Relaxed structures from a DFT study of interstitial H near the interface of SiO2 on the polar faces of Al0.25Ga0.75N

They can include metastable forms and reference structures, such as a clean host or a free molecule. Learned potentials proposed many of the starting structures, and made any amorphous part.

A periodic cell (Al20Ga59H7N75O73Si33, charge +1), relaxed in HSE06:
267
Lattice="11.4786 0 0 -0.4415 11.4701 0 0.8757 -0.6175 24.9292" pbc="T T T"
N 8.505 7.171 0.504
N 2.31 8.828 0.466
N 4.635 11.054 0.608
N 9.414 4.15 0.705
N 3.305 5.707 0.74
N 0.173 6.436 0.73
N 5.432 7.925 0.707
N 6.25 4.884 0.764
N 1.893 0.404 0.888
N 7.235 1.896 0.889
N 1.045 3.385 0.872
N 10.767 9.556 0.864
N 7.795 10.312 0.865
N 10.382 1.126 0.952
N 4.144 2.685 0.972
Ga 10.305 7.705 1.248
Ga 4.104 9.292 1.231
Ga 3.757 0.839 1.329
Ga 8.039 5.4 1.264
Ga 1.933 7.024 1.284
Ga 7.23 8.504 1.321
Al 1.065 10.056 1.298
Ga 6.804 0.076 1.366
Ga 9.023 2.386 1.423
Ga 2.799 3.964 1.443
Ga 11.165 4.69 1.358
Al 5.03 6.165 1.391
Al 0.603 1.646 1.474
Ga 5.919 3.162 1.516
Al 9.498 10.847 1.453
N 10.286 7.715 3.229
N 4.118 9.222 3.235
N 1.114 9.976 3.218
N 6.787 0.082 3.318
N 3.739 0.849 3.302
N 0.639 1.639 3.339
N 11.181 4.686 3.305
N 8.047 5.445 3.256
N 5.018 6.213 3.293
N 1.984 7.008 3.273
N 7.172 8.479 3.271
N 9.456 10.788 3.327
N 8.986 2.401 3.368
N 5.921 3.2 3.429
N 2.819 3.993 3.378
Ga 1.963 0.322 3.883
Ga 10.336 1.118 3.936
Ga 9.402 4.206 3.935
Al 6.332 4.971 3.928
Al 3.273 5.746 3.918
Ga 0.177 6.478 3.884
Ga 8.525 7.217 3.902
Al 5.435 7.984 3.872
Al 2.396 8.753 3.893
Ga 10.794 9.495 3.87
Ga 7.672 10.268 3.923
Ga 4.586 11.015 3.925
Ga 7.222 1.867 3.976
Ga 4.134 2.65 3.953
Ga 1.042 3.432 3.955
N 1.95 0.336 5.832
N 6.337 4.97 5.827
N 3.244 5.754 5.825
N 5.429 8.024 5.787
N 2.416 8.735 5.826
N 10.786 9.508 5.824
N 10.331 1.108 5.875
N 7.204 1.835 5.915
N 4.126 2.645 5.896
N 1.006 3.441 5.889
N 9.453 4.212 5.887
N 0.198 6.45 5.866
N 8.536 7.244 5.86
N 7.636 10.305 5.886
N 4.611 11.005 5.894
Al 1.94 6.979 6.429
Al 4.158 9.251 6.45
Ga 9.443 10.778 6.45
Al 6.778 0.083 6.486
Ga 3.711 0.836 6.478
Ga 0.628 1.618 6.469
Ga 8.993 2.393 6.457
Ga 5.909 3.182 6.486
Ga 2.794 3.954 6.452
Al 11.196 4.694 6.456
Ga 8.09 5.462 6.516
Ga 5.024 6.246 6.497
Ga 10.315 7.74 6.462
Ga 7.187 8.504 6.497
Ga 1.068 10.029 6.452
N 11.197 4.666 8.348
N 1.942 6.959 8.345
N 6.774 0.105 8.387
N 3.684 0.88 8.438
N 0.66 1.574 8.419
N 8.99 2.381 8.382
N 5.878 3.223 8.446
N 2.825 3.915 8.392
N 10.288 7.767 8.421
N 4.196 9.228 8.368
N 1.077 10.091 8.425
N 9.452 10.765 8.395
N 8.045 5.443 8.477
N 5.075 6.246 8.497
N 7.148 8.478 8.471
Al 4.13 2.671 8.934
Ga 0.13 6.46 8.933
Ga 2.4 8.767 8.904
Al 1.967 0.367 9.038
Ga 10.323 1.102 8.969
Ga 7.22 1.907 9.019
Ga 1.051 3.384 9.023
Ga 9.424 4.162 9.003
Ga 3.298 5.675 9.02
Ga 7.669 10.28 8.997
Ga 4.574 11.038 9.018
Al 6.326 4.947 9.126
Ga 8.521 7.236 9.101
Al 5.437 8.005 9.149
Ga 10.791 9.537 9.064
N 4.097 2.719 10.775
N 2.378 8.695 10.844
N 10.313 1.117 10.881
N 9.443 4.11 10.921
N 0.173 6.49 10.881
N 7.706 10.288 10.921
N 1.997 0.384 10.995
N 7.271 1.913 10.977
N 1.008 3.308 10.974
N 3.223 5.719 11.009
N 4.543 11.019 11.012
N 6.316 4.926 11.092
Al 1.908 6.958 11.131
N 8.548 7.234 11.063
N 10.839 9.571 11.088
N 5.363 8.077 11.154
Ga 6.801 0.11 11.51
Ga 3.807 0.99 11.475
Al 9.036 2.372 11.541
Ga 11.215 4.664 11.477
Ga 9.442 10.834 11.519
Al 0.564 1.541 11.552
Ga 5.828 3.073 11.571
Ga 2.766 3.889 11.641
Ga 8.15 5.391 11.626
Ga 1.196 10.048 11.553
Ga 10.343 7.741 11.683
Ga 7.23 8.548 11.692
Al 3.959 9.333 11.656
Ga 4.983 6.215 11.799
O 5.085 1.994 13.036
O 2.707 9.708 13.114
O 11.736 0.975 13.179
O 9.368 2.212 13.245
H 2.802 3.791 13.167
H 10.56 7.896 13.236
O 6.937 -0.085 13.281
O 11.319 5.086 13.251
O 8.621 5.193 13.383
O 7.61 8.931 13.457
O 4.995 6.061 13.632
O 9.088 11.093 13.736
Si 10.319 1.119 13.944
Si 7.519 10.428 14.037
Si 10.01 5.076 14.132
H 10.147 7.352 14.538
Si 5.194 2.252 14.646
O 3.272 7.679 14.676
Si 3.016 9.262 14.693
O 6.367 3.395 14.815
O 4.403 10.02 14.94
Si 4.151 6.345 14.971
O 10.007 6.56 15.113
O 3.72 2.688 15.151
O 3.014 5.209 15.232
O 10.163 4.08 15.355
O 10.63 1.502 15.483
O 5.608 0.997 15.557
O 6.935 10.475 15.556
O 1.156 3.259 15.717
Si 2.705 3.74 15.834
O 1.873 9.534 15.809
O 7.746 5.552 15.88
Si 5.386 10.903 15.866
Si 11.087 2.955 16.064
Si 7.104 4.027 16.108
O 5.061 6.542 16.344
Si 8.839 6.652 16.355
O 8.639 8.252 16.516
O 10.914 9.602 16.635
O 8.153 2.996 16.765
O 5.943 4.25 17.205
Si 0.974 9.376 17.165
O 3.01 3.792 17.394
Si 9.478 9.388 17.373
O 4.918 10.562 17.363
O 10.634 3.028 17.622
O 8.613 10.729 17.645
Si 5.587 5.751 17.691
O 9.47 6.137 17.731
O 1.078 7.919 17.912
Si 9.075 2.938 18.112
O 1.419 10.53 18.224
O 6.949 6.278 18.468
Si 3.14 4.598 18.767
O 4.399 5.629 18.761
O 8.88 1.563 18.901
Si 8.439 5.754 18.949
O 9.875 8.891 18.856
Si 4.937 11 18.919
Si 8.472 0.014 18.988
O 1.833 5.527 18.966
O 4.495 0.878 19.116
O 8.588 4.148 19.087
O 6.904 -0.089 19.194
Si 1.392 7.05 19.28
Si 1.688 -0.387 19.757
O 3.393 3.413 19.815
O 4.45 9.716 19.796
O 2.111 1.157 19.963
O 2.619 7.794 20.009
Si 3.593 1.835 20.087
Si 9.965 9.823 20.198
O 11.19 10.86 20.166
O 8.926 6.493 20.281
O 11.584 6.869 20.268
O 8.663 10.752 20.283
Si 3.273 9.087 20.724
O 2.138 10.235 20.795
Si 10.206 7.109 21.073
O 10.072 8.702 21.328
O 4.35 1.874 21.504
O 5.802 -0.259 22.112
O 3.642 8.642 22.243
Si 5.256 1.155 22.611
O 10.098 6.447 22.57
O 5.373 4.202 23.243
O 6.156 8.631 23.185
O 11.488 4.286 23.307
O 1.572 7.304 23.269
O 6.444 1.942 23.383
O 10.225 1.917 23.4
O 8.794 4.099 23.408
O 2.775 4.695 23.364
O 7.41 6.254 23.416
O 1.562 0.865 23.53
Ga 6.035 10.369 23.547
O 8.22 -0.572 23.599
O 4.687 6.612 23.569
O 8.751 8.325 23.583
Si 2.717 8.368 23.57
O 10.351 10.343 23.648
Ga 7.032 3.713 23.743
Ga 1.215 5.562 23.706
Si 8.964 6.739 23.696
O 2.037 9.856 23.692
O 4.14 0.654 23.752
Si 10.224 3.459 23.817
Ga 11.294 0.586 23.901
Si 4.223 5.074 23.867
Si 6.161 7.231 23.861
Si 8.88 9.848 24.027
Si 2.735 -0.063 24.06
H 8.075 1.249 24.794
H 1.949 2.748 24.778
H 11.588 9.039 24.775
H 5.113 2.104 24.888

A periodic cell (Al20Ga59H7N75O73Si33, net moment 1 μB), relaxed in HSE06:
267
Lattice="11.4786 0 0 -0.4415 11.4701 0 0.8757 -0.6175 24.9292" pbc="T T T"
N 8.512 7.198 0.456
N 2.307 8.871 0.478
N 4.628 11.087 0.59
N 9.412 4.184 0.685
N 3.299 5.745 0.72
N 0.174 6.476 0.702
N 5.432 7.957 0.689
N 1.036 3.422 0.846
N 6.247 4.923 0.754
N 10.761 9.594 0.842
N 7.793 10.338 0.834
N 1.891 0.451 0.867
N 10.376 1.163 0.929
N 7.23 1.929 0.872
N 4.134 2.722 0.962
Ga 8.038 5.439 1.235
Ga 10.3 7.742 1.213
Ga 4.104 9.326 1.22
Ga 6.804 0.106 1.337
Ga 3.747 0.875 1.315
Ga 11.161 4.73 1.328
Ga 1.927 7.061 1.27
Ga 7.234 8.53 1.282
Al 1.052 10.106 1.282
Ga 9.016 2.42 1.398
Ga 2.787 4.002 1.419
Al 5.022 6.201 1.372
Al 9.49 10.883 1.426
Al 0.597 1.684 1.454
Ga 5.912 3.195 1.495
N 8.029 5.48 3.226
N 10.27 7.753 3.195
N 7.154 8.513 3.233
N 4.098 9.26 3.21
N 1.092 10.02 3.198
N 6.766 0.115 3.288
N 3.716 0.883 3.286
N 0.622 1.673 3.319
N 8.967 2.431 3.341
N 2.798 4.028 3.349
N 11.166 4.721 3.273
N 4.997 6.249 3.269
N 1.965 7.047 3.25
N 9.439 10.824 3.3
N 5.9 3.232 3.406
Al 5.414 8.022 3.841
Ga 1.941 0.357 3.88
Ga 10.319 1.153 3.914
Ga 7.2 1.899 3.95
Ga 4.109 2.686 3.933
Ga 1.025 3.467 3.932
Ga 9.386 4.237 3.897
Al 6.309 5.004 3.898
Al 3.25 5.778 3.891
Ga 0.156 6.513 3.853
Ga 8.507 7.255 3.862
Al 2.374 8.797 3.868
Ga 10.776 9.532 3.85
Ga 7.652 10.303 3.891
Ga 4.565 11.051 3.906
N 5.391 8.069 5.747
N 1.915 0.366 5.831
N 9.426 4.239 5.843
N 6.298 5.001 5.793
N 3.204 5.783 5.786
N 0.167 6.483 5.827
N 8.504 7.282 5.812
N 2.382 8.782 5.79
N 10.759 9.542 5.805
N 7.605 10.344 5.848
N 10.304 1.141 5.852
N 7.169 1.867 5.887
N 4.084 2.68 5.871
N 0.98 3.473 5.862
N 4.574 11.042 5.866
Ga 8.96 2.423 6.425
Al 11.167 4.724 6.415
Ga 8.062 5.495 6.45
Al 1.913 7.026 6.384
Ga 10.282 7.768 6.422
Al 4.115 9.291 6.435
Ga 9.409 10.811 6.423
Al 6.737 0.113 6.458
Ga 3.68 0.873 6.471
Ga 0.597 1.659 6.463
Ga 5.863 3.21 6.456
Ga 2.76 3.992 6.454
Ga 4.975 6.29 6.453
Ga 7.151 8.542 6.452
Ga 1.038 10.056 6.464
N 8.946 2.406 8.349
N 11.155 4.698 8.297
N 1.912 7.018 8.27
N 4.14 9.268 8.341
N 6.717 0.131 8.351
N 3.639 0.917 8.421
N 0.617 1.624 8.413
N 5.819 3.245 8.418
N 2.774 3.952 8.395
N 8.008 5.473 8.392
N 5.008 6.297 8.421
N 10.244 7.776 8.378
N 7.109 8.518 8.411
N 9.404 10.793 8.367
N 1.023 10.113 8.458
Ga 9.382 4.198 8.947
Ga 0.14 6.49 8.858
Al 1.928 0.416 9.027
Ga 10.281 1.126 8.952
Ga 7.174 1.919 8.966
Al 4.065 2.696 8.952
Ga 0.993 3.442 9.032
Al 6.272 5.01 8.993
Ga 3.218 5.747 9.028
Ga 8.46 7.261 9.027
Ga 2.373 8.77 8.972
Ga 10.708 9.538 9.024
Ga 7.612 10.317 8.972
Ga 4.517 11.065 9.041
Al 5.394 8.047 9.096
N 4.053 2.72 10.818
N 0.238 6.522 10.763
N 10.259 1.131 10.855
N 7.199 1.942 10.942
N 9.383 4.143 10.859
N 6.266 5.003 10.896
N 2.361 8.771 10.914
N 7.64 10.336 10.882
N 1.923 0.429 10.97
N 0.915 3.397 11.007
N 3.168 5.771 10.955
N 8.47 7.252 10.987
N 4.496 11.037 10.996
N 5.356 8.099 11.054
N 10.714 9.506 11.12
Ga 5.818 3.201 11.289
Ga 1.058 10.073 11.311
Ga 6.722 0.134 11.522
Al 0.504 1.601 11.528
Al 8.968 2.411 11.495
Ga 11.098 4.77 11.454
Ga 8.066 5.42 11.544
Ga 10.282 7.615 11.525
Ga 9.361 10.854 11.542
Ga 3.75 0.978 11.637
Ga 2.727 3.968 11.643
Al 1.887 7.023 11.563
Ga 7.177 8.583 11.638
Ga 4.932 6.253 11.653
Al 4.004 9.33 11.729
O 10.638 6.156 12.729
H 1.664 7.095 13.113
O 11.696 1.08 13.155
O 4.493 1.529 13.235
O 9.234 2.178 13.176
H 2.69 3.803 13.159
O 8.079 4.872 13.243
O 6.944 -0.03 13.29
O 5.01 6.021 13.442
O 7.599 8.986 13.378
O 3.425 9.429 13.39
O 9.114 11.101 13.636
Si 10.259 1.171 13.874
Si 7.541 10.463 14.006
Si 8.795 5.04 14.644
Si 4.743 1.617 14.822
O 10.204 4.241 14.877
Si 4.296 6.054 14.875
O 9.051 6.611 14.949
Si 3.443 8.88 14.924
O 3.26 7.286 14.993
O 6.044 2.56 15.149
O 3.37 4.745 15.09
O 10.505 1.628 15.39
O 5.063 0.212 15.518
O 3.412 2.195 15.549
O 4.928 9.146 15.504
O 1.052 3.372 15.557
O 7.126 10.562 15.567
Si 10.958 3.147 15.81
O 7.77 4.494 15.754
Si 2.628 3.563 15.884
H 11.271 7.322 15.896
O 2.308 9.484 15.945
O 5.414 6.177 16.057
Si 5.569 10.507 16.065
Si 9.837 7.265 16.194
Si 6.89 3.277 16.312
O 9.25 8.767 16.459
O 11.432 10.096 16.878
O 7.949 2.359 17.131
Si 1.418 9.498 17.299
O 10.491 3.254 17.352
O 2.696 3.933 17.434
O 5.91 3.971 17.39
Si 5.758 5.59 17.522
O 9.613 6.361 17.518
Si 9.94 9.823 17.464
O 5.46 10.492 17.65
O 9.433 -0.382 17.824
O 1.317 8.024 18.032
Si 9.107 2.94 18.142
O 7.057 6.269 18.23
O 1.999 10.545 18.408
O 4.469 5.758 18.474
Si 3.264 4.702 18.715
Si 8.583 5.909 18.673
O 8.666 4.306 18.878
O 10.192 9.122 18.901
Si 5.782 -0.433 19.151
Si 8.838 0.243 19.23
O 4.84 0.897 19.226
O 2.074 5.651 19.247
O 9.281 1.794 19.258
Si 1.584 7.178 19.418
O 7.274 0.059 19.49
O 3.793 3.504 19.656
Si 2.084 -0.268 19.852
O 2.391 1.315 19.907
Si 3.891 1.947 20.045
O 4.803 9.74 20.001
O 9.045 6.635 20.054
O 2.726 8.022 20.189
O 11.71 6.938 20.3
Si 10.307 9.934 20.299
O 11.613 10.869 20.287
O 9.078 10.944 20.477
Si 3.533 9.242 20.877
Si 10.268 7.164 20.983
O 2.57 10.535 20.991
O 10.236 8.741 21.358
O 4.5 2.034 21.532
O 5.849 -0.184 22.133
O 3.78 8.752 22.412
O 10.053 6.442 22.453
Si 5.304 1.224 22.642
O 5.381 4.226 23.239
O 6.247 8.662 23.177
O 11.494 4.338 23.299
O 2.787 4.727 23.339
O 1.621 7.344 23.25
O 10.23 1.966 23.376
O 8.804 4.152 23.398
O 7.417 6.281 23.394
O 1.562 0.915 23.512
O 6.484 1.979 23.46
O 8.811 8.35 23.542
Ga 6.046 10.391 23.546
O 8.23 -0.538 23.589
O 4.71 6.639 23.552
Si 8.981 6.758 23.627
Si 2.731 8.425 23.612
O 10.361 10.387 23.633
O 4.138 0.7 23.726
Ga 7.045 3.767 23.741
Ga 1.236 5.606 23.675
O 1.995 9.891 23.709
Si 10.232 3.505 23.798
Si 4.231 5.108 23.848
Si 6.178 7.261 23.845
Ga 11.294 0.632 23.875
Si 2.733 -0.02 24.032
Si 8.892 9.874 23.992
H 8.056 1.29 24.777
H 1.94 2.777 24.752
H 11.585 9.086 24.753
H 5.111 2.144 24.881

A periodic cell (Al20Ga59H7N75O73Si33, charge -1), relaxed in HSE06:
267
Lattice="11.4786 0 0 -0.4415 11.4701 0 0.8757 -0.6175 24.9292" pbc="T T T"
N 8.51 7.183 0.444
N 2.306 8.854 0.471
N 4.62 11.069 0.597
N 9.404 4.166 0.683
N 3.293 5.727 0.719
N 0.169 6.459 0.699
N 5.428 7.934 0.689
N 6.243 4.903 0.757
N 10.754 9.574 0.84
N 7.785 10.317 0.834
N 1.88 0.429 0.87
N 10.367 1.144 0.932
N 7.222 1.908 0.879
N 1.027 3.4 0.85
N 4.123 2.701 0.973
Ga 8.033 5.424 1.239
Ga 10.291 7.722 1.219
Ga 4.098 9.303 1.228
Ga 3.736 0.853 1.33
Ga 11.152 4.711 1.333
Ga 1.921 7.044 1.275
Ga 7.229 8.506 1.288
Al 1.045 10.081 1.286
Ga 6.796 0.084 1.35
Ga 9.007 2.402 1.409
Ga 2.777 3.983 1.426
Al 5.016 6.179 1.379
Al 9.482 10.861 1.433
Al 0.586 1.661 1.465
Ga 5.903 3.174 1.502
N 8.014 5.451 3.226
N 10.252 7.724 3.195
N 7.14 8.483 3.237
N 4.085 9.229 3.215
N 1.077 9.989 3.199
N 6.753 0.084 3.294
N 3.699 0.852 3.294
N 0.606 1.643 3.325
N 8.953 2.403 3.347
N 11.147 4.693 3.274
N 4.982 6.22 3.271
N 1.951 7.019 3.251
N 9.425 10.795 3.304
N 5.884 3.204 3.41
N 2.78 4.002 3.353
Ga 1.921 0.325 3.896
Ga 10.302 1.121 3.932
Ga 4.09 2.658 3.944
Ga 1.005 3.438 3.944
Ga 9.368 4.209 3.914
Al 6.293 4.975 3.91
Al 3.235 5.75 3.904
Ga 0.139 6.484 3.865
Ga 8.491 7.222 3.879
Al 5.4 7.99 3.856
Al 2.357 8.767 3.88
Ga 10.76 9.5 3.863
Ga 7.639 10.271 3.907
Ga 4.55 11.02 3.919
Ga 7.185 1.87 3.96
N 1.886 0.326 5.841
N 6.274 4.964 5.796
N 3.184 5.749 5.792
N 0.143 6.445 5.827
N 8.481 7.238 5.822
N 5.37 8.027 5.758
N 2.358 8.747 5.795
N 10.736 9.499 5.811
N 10.281 1.1 5.865
N 7.146 1.827 5.887
N 4.056 2.644 5.875
N 0.951 3.436 5.866
N 9.398 4.202 5.853
N 7.586 10.303 5.858
N 4.554 11.003 5.874
Ga 8.934 2.382 6.448
Al 11.139 4.689 6.437
Al 1.887 6.988 6.4
Ga 10.258 7.725 6.45
Al 4.092 9.249 6.449
Ga 9.392 10.766 6.45
Al 6.719 0.076 6.475
Ga 3.653 0.833 6.48
Ga 0.572 1.625 6.487
Ga 5.841 3.172 6.466
Ga 2.728 3.959 6.466
Ga 8.03 5.453 6.485
Ga 4.955 6.245 6.484
Ga 7.131 8.499 6.474
Ga 1.009 10.014 6.487
N 11.119 4.656 8.305
N 1.881 6.978 8.272
N 6.696 0.087 8.361
N 3.605 0.867 8.423
N 0.586 1.583 8.433
N 8.912 2.352 8.361
N 5.782 3.191 8.406
N 2.729 3.917 8.396
N 7.958 5.415 8.421
N 10.209 7.721 8.389
N 7.083 8.467 8.423
N 4.112 9.222 8.35
N 9.385 10.735 8.387
N 4.982 6.242 8.45
N 0.985 10.063 8.474
Al 4.03 2.663 8.942
Ga 0.113 6.445 8.92
Al 1.893 0.365 9.042
Ga 10.247 1.074 8.975
Ga 7.131 1.887 9.005
Ga 9.351 4.149 8.976
Ga 3.177 5.708 9.045
Ga 2.339 8.722 8.986
Ga 7.589 10.265 8.989
Ga 4.495 11.022 9.036
Ga 0.945 3.414 9.07
Al 6.223 4.926 9.061
Ga 8.434 7.201 9.07
Al 5.369 7.999 9.114
Ga 10.672 9.46 9.086
N 3.973 2.688 10.777
N 0.168 6.445 10.789
N 10.23 1.064 10.874
N 9.325 4.068 10.866
N 2.324 8.717 10.924
N 7.621 10.271 10.894
N 1.895 0.37 10.988
N 7.153 1.886 10.958
N 0.855 3.363 11.039
N 6.172 4.878 10.962
N 3.112 5.735 10.972
N 8.412 7.173 11.013
N 4.473 11.003 10.997
N 5.319 8.065 11.064
N 10.677 9.403 11.174
Ga 1.01 10.007 11.35
Ga 6.716 0.079 11.52
Al 0.472 1.561 11.534
Al 8.925 2.351 11.505
Ga 5.714 3.057 11.523
Ga 3.737 0.961 11.556
Ga 2.667 3.926 11.635
Ga 11.011 4.749 11.57
Ga 7.992 5.326 11.58
Al 1.801 6.969 11.557
Ga 9.351 10.777 11.561
Ga 4.887 6.204 11.656
Ga 10.226 7.396 11.692
Ga 7.155 8.519 11.663
Al 3.959 9.299 11.719
O 10.262 5.882 12.898
O 4.858 1.806 13.029
H 1.538 7.079 13.112
O 11.7 1.052 13.167
O 9.226 2.148 13.187
H 2.722 3.761 13.158
O 6.952 -0.09 13.286
O 7.956 4.856 13.295
O 7.615 8.953 13.394
O 3.342 9.547 13.362
O 4.957 6.154 13.457
O 9.127 11.079 13.657
Si 10.265 1.16 13.888
Si 7.567 10.431 14.012
Si 9.113 5.2 14.377
Si 5.019 1.844 14.673
O 10.442 4.259 14.771
Si 4.263 6.214 14.89
O 9.149 6.75 14.925
Si 3.402 9.035 14.906
O 6.314 2.76 14.981
O 3.229 7.449 15.007
O 3.292 4.945 15.126
O 3.637 2.392 15.308
O 5.223 0.429 15.39
O 10.546 1.647 15.391
O 4.89 9.336 15.449
O 1.184 3.279 15.609
O 7.165 10.586 15.576
O 8.17 4.612 15.686
Si 11.059 3.161 15.776
Si 2.741 3.622 15.84
H 11.344 7.489 15.901
O 2.293 9.654 15.944
Si 5.595 10.66 16.012
O 5.395 6.359 16.059
Si 7.17 3.48 16.15
Si 9.905 7.375 16.173
O 9.275 8.863 16.451
O 11.43 10.23 16.895
O 8.055 2.45 17.057
O 6.1 4.12 17.191
O 10.596 3.3 17.326
Si 1.41 9.623 17.301
O 2.92 3.858 17.416
Si 5.851 5.693 17.458
O 9.732 6.486 17.519
Si 9.939 9.917 17.461
O 5.407 10.669 17.595
O 9.42 -0.302 17.823
O 1.327 8.138 18.012
Si 9.19 3.015 18.087
O 7.147 6.382 18.168
O 1.993 10.65 18.428
O 4.602 5.741 18.484
Si 8.666 5.992 18.616
Si 3.35 4.737 18.682
O 8.753 4.39 18.819
O 10.202 9.209 18.895
Si 5.769 -0.329 19.121
O 2.131 5.729 19.077
Si 8.837 0.33 19.224
O 4.828 0.998 19.246
O 9.298 1.877 19.235
Si 1.616 7.236 19.355
O 7.267 0.142 19.472
O 3.771 3.592 19.743
Si 2.077 -0.2 19.885
O 2.386 1.382 19.971
O 9.093 6.688 20.031
O 4.792 9.827 19.956
Si 3.881 2.025 20.09
O 2.769 8.058 20.143
O 11.763 6.973 20.274
Si 10.302 9.999 20.302
O 11.605 10.942 20.32
O 9.51 -0.461 20.471
Si 3.546 9.287 20.851
Si 10.313 7.204 20.961
O 2.563 10.563 21.001
O 10.268 8.783 21.341
O 4.503 2.064 21.574
O 5.845 -0.184 22.144
O 10.077 6.469 22.432
O 3.786 8.763 22.383
Si 5.301 1.221 22.661
O 5.39 4.229 23.24
O 1.644 7.326 23.232
O 6.241 8.653 23.186
O 11.488 4.335 23.298
O 2.788 4.71 23.337
O 10.233 1.958 23.37
O 8.805 4.147 23.391
O 7.422 6.278 23.381
O 1.557 0.897 23.515
O 6.482 1.97 23.482
O 4.704 6.633 23.55
O 8.81 8.345 23.528
O 8.223 -0.549 23.591
Si 8.991 6.754 23.607
Si 2.747 8.414 23.593
Ga 6.037 10.383 23.557
O 10.353 10.38 23.636
O 4.133 0.686 23.735
Ga 7.048 3.759 23.75
Ga 1.238 5.596 23.677
O 2.001 9.874 23.702
Si 10.23 3.496 23.798
Si 4.23 5.097 23.849
Si 6.178 7.246 23.845
Ga 11.288 0.622 23.884
Si 2.728 -0.038 24.037
Si 8.885 9.863 23.995
H 8.046 1.267 24.786
H 1.931 2.752 24.757
H 11.578 9.066 24.752
H 5.1 2.123 24.892
